crystal, case, method, remark, result
ligand substitution in aqueous medium ([TaO(OH)3(H2O)2] + C3H4O4 ⇄ [Ta(C3H2O4)(OH)3(H2O)] + 2 H2O), "ligand, in any protonation state: malonate", ωB97M-V/SMD//B3LYP-D4 with 12 explicit outer waters plus a DLPNO-CCSD(T) correction found without them, "not checked against measurements, and ωB97M-V/SMD's mean absolute error on binding constants is 1.8 log units", log K value for the reaction at 25 °C 1.4
the aqueous equilibrium [MoO2(OH)2(H2O)] + C3H4O4 ⇌ [MoO2(C3H3O4)(OH)(H2O)] + H2O, "ligand, in any protonation state: malonate", r2SCAN-D4/SMD//B3LYP-D4 with 12 explicit outer waters, "not checked against measurements, and ωB97M-V/SMD's mean absolute error on binding constants is 1.8 log units", log K value for the reaction at 25 °C 2.5
formation of [WO(O2)2(OH)2]²⁻ from [WO3(O2)]²⁻ and H2O2 in aqueous solution, "ligand, in any protonation state: peroxide", PBE0-D3(BJ)/SMD//B3LYP-D4 with no outer waters, "not checked against measurements, and ωB97M-V/SMD's mean absolute error on binding constants is 8.1 log units", log K value for the reaction at 25 °C 1.1
reaction of [GeF3(OH)(H2O)2] with HF in water to give [GeF4(H2O)2] and H2O, -, ωB97M-V/SMD//B3LYP-D4 with no outer waters, "not checked against measurements, and ωB97M-V/SMD's mean absolute error on binding constants is 8.1 log units", log K value for the reaction at 25 °C 6.3; ΔG°_rxn(25 °C) -36.0 kJ/mol
aqueous equilibrium [TaO(OH)4(H2O)]⁻ + C3H4O4 ⇌ [TaO(C3H2O4)(OH)2(H2O)]⁻ + 2 H2O, "ligand, in any protonation state: malonate", PBE0-D3(BJ)/SMD//B3LYP-D4 with 12 explicit outer waters, "not checked against measurements, and ωB97M-V/SMD's mean absolute error on binding constants is 1.8 log units", log K value for the reaction at 25 °C 11.0
aqueous-phase reaction [Hf(OH)2(H2O)6]²⁺ + H2O2 → [Hf(HO2)(OH)(H2O)5]²⁺ + 2 H2O, "ligand, in any protonation state: peroxide", r2SCAN-D4/SMD//B3LYP-D4 with no outer waters, "not checked against measurements, and ωB97M-V/SMD's mean absolute error on binding constants is 8.1 log units", log K value for the reaction at 25 °C 4.6
reaction [NbO(OH)4(H2O)]⁻ + H2O2 ⇌ [NbO(O2)(OH)2(H2O)2]⁻ + H2O in aqueous solution, "ligand, in any protonation state: peroxide", DLPNO-CCSD(T)/CBS//B3LYP-D4 plus ωB97M-V/SMD solvation with no outer waters, "not checked against measurements, and ωB97M-V/SMD's mean absolute error on binding constants is 8.1 log units", log K value for the reaction at 25 °C 8.7
reaction of [Si(OH)4] with C6H5NO2 in water to give [Si(C6H4NO2)(OH)3] and H2O, "ligand, in any protonation state: picolinate", ωB97M-V/SMD//B3LYP-D4 with 12 explicit outer waters plus a DLPNO-CCSD(T) correction found without them, "not checked against measurements, and ωB97M-V/SMD's mean absolute error on binding constants is 1.8 log units", log K value for the reaction at 25 °C -4.9
aqueous equilibrium [MoO3(OH)]⁻ + C2H5NO2 ⇌ [MoO3(C2H4NO2)(H2O)]⁻, "ligand, in any protonation state: glycinate", r2SCAN-D4/SMD//B3LYP-D4 with no outer waters, "not checked against measurements, and ωB97M-V/SMD's mean absolute error on binding constants is 8.1 log units", log K value for the reaction at 25 °C -1.6
the aqueous equilibrium [WO2F2(H2O)2] + HF ⇌ [WOF3(OH)(H2O)] + H2O, -, ωB97M-V/SMD//B3LYP-D4 with 12 explicit outer waters plus a DLPNO-CCSD(T) correction found without them, "not checked against measurements, and ωB97M-V/SMD's mean absolute error on binding constants is 1.8 log units", log K value for the reaction at 25 °C -4.6
reaction of [MoO2(OH)2(H2O)] with C4H6O6 in water to give [MoO2(C4H5O6)(OH)(H2O)] and H2O, "ligand, in any protonation state: L-tartrate", ωB97M-V/SMD//B3LYP-D4 with 12 explicit outer waters, "not checked against measurements, and ωB97M-V/SMD's mean absolute error on binding constants is 1.8 log units", log K value for the reaction at 25 °C 7.4; ΔG°_rxn(25 °C) -42.3 kJ/mol
reaction [Sb(OH)4]⁻ + C2H5NO2 ⇌ [Sb(C2H4NO2)(OH)3]⁻ + H2O in aqueous solution, "ligand, in any protonation state: glycinate", LC-ωPBE-D3(BJ)/SMD//B3LYP-D4 with no outer waters, "not checked against measurements, and ωB97M-V/SMD's mean absolute error on binding constants is 8.1 log units", log K value for the reaction at 25 °C 4.4